| Formula | Space group | Case | Functional | Remark | Result |
|---|---|---|---|---|---|
| TaVO5 | No. 11 | -3% [100] uniaxial strain | GLLB-SC | doubtful: the result may have an error that comes from the set-up or the analysis | average electron effective mass 3.06 m_e |
| nevskite (bismuth monoselenide) | No. 164 | biaxial ε_∥ = -1.5%, (0001) plane | PBE+D3(BJ) | - | average in-plane stress (σ_xx + σ_yy)/2 (tensile > 0) -1.112 GPa |